Computed values

## HfNi2Si2 [I4/mmm]
r2SCAN results
remark: without LO-TO splitting
ω_max(Γ): 516 cm⁻¹

## rock-salt InSe [Fm-3m]
HSE06 results
remark: without LO-TO splitting
ω_max(Γ): 88 cm⁻¹
lab value: InSe (γ (3R), R3m): highest zone-centre phonon = 225 cm⁻¹ (single crystal, A1 nonpolar mode, Raman scattering)